DFT results

When the Sc<sub>Zr</sub>–Cl<sub>O</sub> complex in monoclinic zirconia (P2<sub>1</sub>/c, No. 14) (charge -1, spin 1/2, on the O site with 3 Zr at a mean 2.09 Å, about C1 symmetry, nucleus: Zr with 7 O at 2.05 to 2.30 Å, 3.29 Å from the atom with the most spin) is calculated with r²SCAN on HSE06 geometries (remark: hardly checked against measurements for such a metal; the orbital term is left out, and may be large; the isotropic part lacks core polarization; in a test radical the isotropic part was over 25% off the all-electron value), the axial ⁹¹Zr hyperfine coupling b (A∥ = a + 2b) is -0.81 MHz.

We ran DD-PBE0 on HSE06 geometries on the O<sub>i</sub>–W<sub>Hf</sub> complex in HZO (Pc, No. 7) (polar orthorhombic phase, Hf and Zr in alternate (001) planes, charge -2, spin 1, about C1 symmetry, nucleus: Zr with 8 O at 2.06 to 2.87 Å, 3.51 Å from the atom with the most spin) (remark: hardly checked against measurements for such a metal; the isotropic part lacks core polarization) and found that its axial ⁹¹Zr hyperfine coupling b (A∥ = a + 2b) is -0.31 MHz.